CaCoRhSi$_2$ in I-4m2 | r2SCAN | net spin moment 0.00 μB/atom
Ca$_2$La$_2$MgO$_{12}$Ti$_3$ in P1 | r2SCAN | net spin moment 0.00 μB/atom
CaO$_3$Zr in R3c | r2SCAN | net spin moment 0.00 μB/atom
SbPO4 in P21/c | vdW-DF-cx | net spin moment 0.00 μB/atom
HfMoO$_4$ in Cmmm | r2SCAN0 (remark: the magnetic order is undecided) | net spin moment 0.33 μB/atom
AlBeInTe$_4$ in I-4 | r2SCAN | net spin moment 0.00 μB/atom
AgAlCd$_2$Te$_4$ in I-4 | r2SCAN | net spin moment 0.00 μB/atom
Cd2ZnSe2S in Imm2 | r2SCAN | net spin moment 0.00 μB/atom
Nb5C4 in C2/m | r2SCAN | net spin moment 0.00 μB/atom
Bi2Ga4O9 in Pbam | HSE06 | net spin moment 0.00 μB/atom
Co$_2$CuNi$_4$ in R-3m | PBEsol (remark: the magnetic order is undecided) | net spin moment 0.81 μB/atom
Ge$_2$Ti$_3$ in P4/mbm | PBEsol | net spin moment 0.00 μB/atom
Cd3Ga2Te6 in C2 | HSE06 | net spin moment 0.00 μB/atom
CsO$_2$Tl in R-3m | r2SCAN+rVV10 | net spin moment 0.00 μB/atom
ThCr2Si2-type As$_2$BaPd$_2$ | r2SCAN | net spin moment 0.00 μB/atom
NbS in P-6m2 | r2SCAN | net spin moment 0.00 μB/atom
HoNi2Si3 in I4/mmm | r2SCAN (remark: 4f moments left out; the magnetic order is undecided) | net spin moment 0.00 μB/atom
CuLi$_2$Sb in F-43m | r2SCAN | net spin moment 0.00 μB/atom
CaLi$_4$Zn$_2$ in R-3m | r2SCAN | net spin moment 0.00 μB/atom
O3-CoNaO$_2$ in R-3m | r2SCAN+U | net spin moment 0.00 μB/atom
FeN in F-43m | r2SCAN | net spin moment 0.00 μB/atom
ilmenite-type CuO$_3$V in R-3 | r2SCAN+rVV10 | net spin moment 0.00 μB/atom
H$_4$NiSc in Cmc2$_1$ | r2SCAN | net spin moment 0.00 μB/atom
CuGaSTe in I2$_1$2$_1$2$_1$ | r2SCAN | net spin moment 0.00 μB/atom
UNi2Sn2 in I4/mmm | r2SCAN | net spin moment 0.00 μB/atom
MoS$_3$Ti in P2$_1$/m | r2SCAN | net spin moment 0.00 μB/atom
Au$_3$GaPd$_4$ in I4/mmm | r2SCAN+rVV10 | net spin moment 0.00 μB/atom
Ag$_2$SmZn$_3$ in P6/mmm | r2SCAN (remark: 4f moments left out) | net spin moment 0.00 μB/atom
monoclinic Cu2SiS3 in Cc | r2SCAN+rVV10 | net spin moment 0.00 μB/atom
Mg4Mo2O9 in C2/c | HSE06 (remark: the magnetic order is undecided) | net spin moment 0.13 μB/atom
CsErZnTe3 in Cmcm | r2SCAN (remark: 4f moments left out) | net spin moment 0.00 μB/atom
AgS$_2$ in Pa-3 | r2SCAN+rVV10 | net spin moment 0.00 μB/atom